Calculations on TiMgTe in P3m1 with r2SCAN+rVV10 (remark: the magnetic order is undecided) yield a magnetic moment of 0.19 μB per atom. With r2SCAN+rVV10, we obtain for VSe₅ in C222₁ a magnetic moment of 0.00 μB per atom. With r2SCAN+U+rVV10, we obtain for BiCuNi2O6 in R3 a magnetic moment of 0.20 μB per atom. With DFT (r2SCAN), we obtain for TiSi in P213 a magnetic moment of 0.00 μB per atom. With DFT (r2SCAN), we obtain for Ca3CTe in C2/m (remark: the magnetic order is undecided) a magnetic moment of 0.02 μB per atom. Calculations on Bi₂PbAg₂Sr₂Ba₂Te₆ in R-3m with r2SCAN+rVV10 yield a magnetic moment of 0.00 μB per atom. Calculations on Be₅SiC₂N₂ in Pmmn with DFT (r2SCAN) yield a magnetic moment of 0.00 μB per atom. Calculations on Fe₂Sr₃B₄C₄AsP in Aea2 with DFT (r2SCAN) yield a magnetic moment of 0.00 μB per atom.